Task: estimate the G0W0@ωB97X-D3(BJ)//ωB97X-D3(BJ) result for gaseous MgEtCl (name: chloro(ethyl)magnesium).
Answer: binding energy of the occupied level numbered 1 from the HOMO, degenerate sets counted once 9.4 eV

Q: What does G0W0@ωB97X-D3(BJ)//ωB97X-D3(BJ) give for gaseous SnCl(OH)2 (name: chlorodihydroxotin) (remark: not checked against measurements)?
A: The binding energy of the occupied level numbered 1 from the HOMO, degenerate sets counted once is 9.5 eV, the binding energy of the occupied level numbered 2 from the HOMO, degenerate sets counted once is 11.8 eV, the binding energy of the occupied level numbered 3 from the HOMO, degenerate sets counted once is 11.8 eV, the binding energy of the occupied level numbered 4 from the HOMO, degenerate sets counted once is 12.2 eV, the binding energy of the occupied level numbered 5 from the HOMO, degenerate sets counted once is 12.2 eV and the binding energy of the occupied level numbered 6 from the HOMO, degenerate sets counted once is 12.6 eV.

Q: What does G0W0@ωB97X-D3(BJ)//ωB97X-D3(BJ) give for gaseous Ti(CH2Ph)Cl3 (name: (benzyl)trichlorotitanium) (remark: not checked against measurements)?
A: The binding energy of the occupied level numbered 1 from the HOMO, degenerate sets counted once is 8.7 eV, the binding energy of the occupied level numbered 2 from the HOMO, degenerate sets counted once is 9.5 eV, the binding energy of the occupied level numbered 3 from the HOMO, degenerate sets counted once is 11.3 eV, the binding energy of the occupied level numbered 4 from the HOMO, degenerate sets counted once is 11.5 eV, the binding energy of the occupied level numbered 5 from the HOMO, degenerate sets counted once is 11.8 eV and the binding energy of the occupied level numbered 6 from the HOMO, degenerate sets counted once is 12.2 eV.

Q: What does G0W0@ωB97X-D3(BJ)//ωB97X-D3(BJ) give for gaseous HfOF2 (name: difluorooxohafnium) (remark: not checked against measurements)?
A: The binding energy of the occupied level numbered 1 from the HOMO, degenerate sets counted once is 11.2 eV, the binding energy of the occupied level numbered 2 from the HOMO, degenerate sets counted once is 11.3 eV, the binding energy of the occupied level numbered 3 from the HOMO, degenerate sets counted once is 11.5 eV, the binding energy of the occupied level numbered 4 from the HOMO, degenerate sets counted once is 14.8 eV, the binding energy of the occupied level numbered 5 from the HOMO, degenerate sets counted once is 15.2 eV and the binding energy of the occupied level numbered 6 from the HOMO, degenerate sets counted once is 15.6 eV.

Q: What does G0W0@ωB97X-D3(BJ)//ωB97X-D3(BJ) give for gaseous Mg(OMe) (name: methoxomagnesium) (remark: not checked against measurements)?
A: The binding energy of the occupied level numbered 1 from the HOMO, degenerate sets counted once is 7.6 eV, the binding energy of the occupied level numbered 2 from the HOMO, degenerate sets counted once is 9.5 eV, the binding energy of the occupied level numbered 3 from the HOMO, degenerate sets counted once is 14.6 eV, the binding energy of the occupied level numbered 4 from the HOMO, degenerate sets counted once is 14.6 eV, the binding energy of the occupied level numbered 5 from the HOMO, degenerate sets counted once is 21.2 eV and the binding energy of the occupied level numbered 6 from the HOMO, degenerate sets counted once is 29.1 eV.

Task: estimate the G0W0@ωB97X-D3(BJ)//ωB97X-D3(BJ) result for gaseous TeH(NEtMe) (name: (ethylmethylamido)hydridotellurium).
Answer: binding energy of the occupied level numbered 1 from the HOMO, degenerate sets counted once 8.2 eV

Q: What does G0W0@ωB97X-D3(BJ)//ωB97X-D3(BJ) give for gaseous GeMe3(NEtMe) (name: (ethylmethylamino)trimethylgermane)?
A: The binding energy of the occupied level numbered 1 from the HOMO, degenerate sets counted once is 8.0 eV, the binding energy of the occupied level numbered 2 from the HOMO, degenerate sets counted once is 10.6 eV, the binding energy of the occupied level numbered 3 from the HOMO, degenerate sets counted once is 11.1 eV, the binding energy of the occupied level numbered 4 from the HOMO, degenerate sets counted once is 12.3 eV, the binding energy of the occupied level numbered 5 from the HOMO, degenerate sets counted once is 12.9 eV and the binding energy of the occupied level numbered 6 from the HOMO, degenerate sets counted once is 13.7 eV.

Task: estimate the G0W0@ωB97X-D3(BJ)//ωB97X-D3(BJ) result for gaseous Hf(OMe)4(PH3) (name: tetramethoxo(phosphine)hafnium) (remark: not checked against measurements).
Answer: binding energy of the occupied level numbered 1 from the HOMO, degenerate sets counted once 9.6 eV, binding energy of the occupied level numbered 2 from the HOMO, degenerate sets counted once 9.8 eV, binding energy of the occupied level numbered 3 from the HOMO, degenerate sets counted once 10.4 eV, binding energy of the occupied level numbered 4 from the HOMO, degenerate sets counted once 10.8 eV, binding energy of the occupied level numbered 5 from the HOMO, degenerate sets counted once 11.4 eV and binding energy of the occupied level numbered 6 from the HOMO, degenerate sets counted once 14.1 eV

Q: What does G0W0@ωB97X-D3(BJ)//ωB97X-D3(BJ) give for gaseous Ru(allyl)(CO) (name: (allyl)(carbonyl)ruthenium) (remark: not checked against measurements)?
A: The binding energy of the occupied level numbered 1 from the HOMO, degenerate sets counted once is 7.6 eV, the binding energy of the occupied level numbered 2 from the HOMO, degenerate sets counted once is 8.0 eV, the binding energy of the occupied level numbered 3 from the HOMO, degenerate sets counted once is 8.1 eV, the binding energy of the occupied level numbered 4 from the HOMO, degenerate sets counted once is 8.2 eV, the binding energy of the occupied level numbered 5 from the HOMO, degenerate sets counted once is 8.3 eV and the binding energy of the occupied level numbered 6 from the HOMO, degenerate sets counted once is 8.5 eV.